Task: estimate the r2SCAN result for the bcc Mo(110) / 7.1 S atoms per nm² / bcc Mo(110) junction (listed from the bottom up, close-packed rows parallel) (remark: this method missed its lab check; an idealized interface; the parted faces rebuild).
Answer: minimum work of separation 2.84 J/m²

Task: estimate the transition-state theory on optB88-vdW//r2SCAN+rVV10 result for the reaction RuO4 → RuO4* (with its Ru=O added across a bond of the surface's Si, which opens) on amorphous Si3N4 slab terminated by F (4.3 per nm²) and NH (4.3 per nm²) (1.16 nm² surface unit cell, gas-phase pressure of 10 Pa) (remark: r2SCAN+rVV10 missed its lab check on sticking probabilities; its edge-sharing tetrahedra may be unusually reactive; one patch of a glass that a learned potential made; the product can fall back, so it assumes a further step that takes 1 s; the slab has a lower form; with estimated vibrations).
Answer: log10 of the net turnover frequency in s⁻¹ at 150 °C, neglecting competing reactions -11.5, log10 of the net turnover frequency in s⁻¹ at 250 °C, neglecting competing reactions -11.8, log10 of the net turnover frequency in s⁻¹ at 350 °C, neglecting competing reactions -12.1 and log10 of the net turnover frequency in s⁻¹ at 450 °C, neglecting competing reactions -12.2

Q: What does HSE06 give for interstitial C near SiO2 on the (0001) and (000-1) faces of 4H-SiC (3.3 Å into the amorphous SiO2 from interface 1, the Si face, (0001), of 4H-SiC against SiO2, bonded to 1 O + 1 Si at charge +2, bonded to 1 O + 2 Si at charge -2) (remark: one site in one model; one charge is only metastable; includes a wider rearrangement of the stack; this method missed its lab check)?
A: The -1/-2 CTL referenced to the 4H-SiC VBM is 4.02 eV, the E_CBM − ε(-1/-2) in 4H-SiC is -0.88 eV, the Et − Ev (-1/-2), a-SiO2 is 6.32 eV and the EC − Et (-1/-2, a-SiO2) is 1.15 eV.

Task: estimate the PBEsol ΔSCF on r2SCAN+rVV10 geometries result for a surface Ni atom (bonded to 4 Si, and to As of the adsorbate; 0.1 Å above the adsorbate-free surface's top heavy atom) beside reacted AsH3 (split into AsH (on Ni and Si) and 2 × H (on Si)) on bare NiSi(010), in the setting Pnma, whose b is the shortest axis (coverage 0.89 per nm²) (remark: its lab check passed, but had no case like this; the thin slab distorts; the surface is metastable, as it has a lower form; other products may be lower).
Answer: XPS chemical shift of Ni 2p3/2 from the substrate component -0.63 eV